First-principles data

Within PBE0, monoclinic LiCaLaWO6 in #7 is found to have a theoretical band gap of 5.53 eV.
Within r2SCAN+rVV10, Sc4TaN5 in Immm is found to have a theoretical band gap of 0.00 eV.
Within HSE06 hybrid DFT, mullite-type Bi2Fe4O9 is found to have a theoretical band gap of 3.60 eV. In the lab, it shows a band gap of 2.1 eV (approximate value).
Within HSE06 hybrid DFT, orthorhombic IrSbP in #61 is found to have a theoretical band gap of 1.35 eV.
monoclinic GdCuHg6Zn8Se8S8 in #8 was studied in HSE06 hybrid DFT, where its theoretical band gap equals 1.36 eV.
Within r2SCAN meta-GGA, tetragonal Pa3Si in #139 is found to have a theoretical band gap of 0.00 eV.
Within HSEsol, orthorhombic RhTaO4 in #29 is found to have a theoretical band gap of 2.98 eV.
Within HSE06 hybrid DFT, tetragonal Be2Zn3Al5As5Te5 in #81 is found to have a theoretical band gap of 2.41 eV.
trigonal BaMg2N2 in #164 was studied in DD-RSH-CAM with spin-orbit coupling, where its theoretical band gap equals 2.29 eV.
Within r2SCAN+U, tetragonal NiScAlO4 in #91 is found to have a theoretical band gap of 4.12 eV.
Within r2SCAN meta-GGA, trigonal Na2Zr6O6N3 in #162 is found to have a theoretical band gap of 0.00 eV.
cubic Si4CS6 in #216 was studied in evGW0, where its theoretical band gap equals 3.10 eV.
Within HSE06 hybrid DFT, cubic Ba4Pb3TiO12 in #229 is found to have a theoretical band gap of 1.56 eV.
Within HSE06 hybrid DFT, monoclinic CaCdTe2O8 in #13 is found to have a theoretical band gap of 3.45 eV.
Within HSE06 hybrid DFT, β-Cd3TeO6 is found to have a theoretical band gap of 2.44 eV.
Within evGW0, Mg2SeS in Pmc21 is found to have a theoretical band gap of 5.24 eV.